Calculated properties

Within DFT (PBEsol), Al2CS [P3m1] (-2.4% biaxial strain in the (11-20) plane) is found to have a volume of 14.9 Å³ per atom.
LiNbSe3 [C2/m] was studied in DFT (PBEsol), where its volume equals 21.2 Å³ per atom.
Within DFT (PBE), Pb7S4Se3 [R-3m] (43% unlike-species pairs, R-3m ordering) is found to have a volume of 28.8 Å³ per atom.
Within MACE-MPA-0 (machine-learned potential), LaPt4In [F-43m] (+0.5% biaxial strain in the (001) plane) is found to have a volume of 19.4 Å³ per atom.
Ni2Ta2O7 [Ima2] was studied in PBE+U, where its volume equals 13.4 Å³ per atom.
GaIn2BN4 [Cm] (at 2 GPa) was studied in DFT (PBE), where its volume equals 12.2 Å³ per atom.
PbZn5S2Se4 [Cm] was studied in DFT (PBEsol), where its volume equals 23.1 Å³ per atom.
Within PET-OMat-S (machine-learned potential), GdAg2Si2 [I4/mmm] is found to have a volume of 18.8 Å³ per atom.